1. PbNb5Ta3 in Imm2, #44: HSE06 enthalpy of formation 0.0 eV atom⁻¹
2. ordered In0.6Al0.4P in Cm, #8: PET-MAD-S 1.6 (machine-learned potential) enthalpy of formation -0.5 eV atom⁻¹
3. CsK2Cl3 in Immm: PET-MAD-S 1.6 (machine-learned potential) enthalpy of formation -2.2 eV atom⁻¹
4. Ca2CdSb2 in Cmc21: BEEF-vdW (remark: doubtful: it includes the strain energy of another functional's geometry) enthalpy of formation -0.8 eV atom⁻¹
5. CrRh8 in I4/mmm: r2SCAN enthalpy of formation 0.0 eV atom⁻¹
6. InCoIrHf in F-43m, #216: r2SCAN (remark: doubtful: it includes the strain energy of another functional's geometry) enthalpy of formation -0.6 eV atom⁻¹
7. Pd2CoGe8 in P-1, #2: PET-OMat-S (machine-learned potential) enthalpy of formation -0.1 eV atom⁻¹
8. Pb2SnSSe2 in P-3m1: PBEsol enthalpy of formation -0.5 eV atom⁻¹
9. CoAl6Si2 in P-62m: optB86b-vdW (remark: doubtful: it includes the strain energy of another functional's geometry) enthalpy of formation -0.2 eV atom⁻¹
10. PH4I in P4/nmm, #129: rVV10 enthalpy of formation -0.2 eV atom⁻¹; vs experimental value: formation enthalpy = -70 kJ/mol (298 K, relative to white phosphorus)
11. Sb2S3 in P2_1/m, #11, ultrathin sheet, 1L: r²SCAN+D3(BJ) enthalpy of formation -0.2 eV atom⁻¹
12. CsCuF3 in P4/mbm: LDA (remark: doubtful: it includes the strain energy of another functional's geometry) enthalpy of formation -2.3 eV atom⁻¹